crystal & space group & system & theory & remark & result \\
\hline
TiOBr & Pmmn & - & r²SCAN+rVV10 & - & density of states within about 0.4 eV of the Fermi energy 0.514 states/eV per atom \\
SnWS$_{2}$TeSe & P3m1, No. 156 & - & rVV10 & - & density of states within about 0.4 eV of the Fermi energy 0.248 states/eV per atom \\
TaMoS$_{4}$ & P-6m2, No. 187 & bismuth substituting for tantalum (Bi$_{\mathrm{Ta}}$), 1 in 4 & PBE+D3(BJ) & doubtful & density of states within about 0.4 eV of the Fermi energy 0.212 states/eV per atom \\
Si$_{4}$GeC$_{3}$ & P-43m, No. 215 & phosphorus substituting for germanium (P$_{\mathrm{Ge}}$), 1 in 4 & vdW-DF2 & - & density of states within about 0.4 eV of the Fermi energy 0.043 states/eV per atom \\
Ti5NbN6 & C2/m & - & r²SCAN+SOC & - & density of states within about 0.4 eV of the Fermi energy 0.406 states/eV per atom \\
L11 NiCu & R-3m & Au substituting for Cu, 6.25% Au & PBEsol & - & density of states within about 0.4 eV of the Fermi energy 1.186 states/eV per atom \\
half-Heusler IrMnSb & F-43m, No. 216 & - & BLYP & - & density of states within about 0.4 eV of the Fermi energy 0.443 states/eV per atom; spin polarization near the Fermi level 50.77 %; largest atomic spin magnetic moment 3.327 Bohr magnetons \\
TaTi$_{3}$Si$_{4}$ & Pmmm, No. 47 & - & PBE & - & density of states within about 0.4 eV of the Fermi energy 0.608 states/eV per atom \\
TaMoN$_{2}$ & P3m1, No. 156 & - & PBEsol & - & density of states within about 0.4 eV of the Fermi energy 0.367 states/eV per atom \\
ordered In$_{0.8}$Ga$_{0.2}$Sb & Cm, No. 8 & - & RPBE & - & density of states within about 0.4 eV of the Fermi energy 0.027 states/eV per atom \\
TaNbC & P3m1 & neutral C vacancy, 27-atom cell & PBEsol & - & density of states within about 0.4 eV of the Fermi energy 0.496 states/eV per atom \\
Zr2HfTiGe4Si4 & C2 & - & vdW-DF-C09 & - & density of states within about 0.4 eV of the Fermi energy 0.348 states/eV per atom \\
rock-salt TaC & Fm-3m & neutral C vacancy, 32-atom cell & PBE & - & density of states within about 0.4 eV of the Fermi energy 0.332 states/eV per atom \\
Si$_{2}$CGe & P3m1, No. 156 & nitrogen substituting for carbon (N$_{\mathrm{C}}$), 1 in 9 & PBE & - & density of states within about 0.4 eV of the Fermi energy 0.220 states/eV per atom \\
TiCrP & P-62m, No. 189 & copper substituting for chromium (Cu$_{\mathrm{Cr}}$), 1 in 9 & PBEsol & - & density of states within about 0.4 eV of the Fermi energy 0.575 states/eV per atom \\
WMoSi2C4 & P3m1 & neutral C vacancy (next to 3 Mo and 1 Si), 32-atom cell & PBEsol & - & density of states within about 0.4 eV of the Fermi energy 0.318 states/eV per atom \\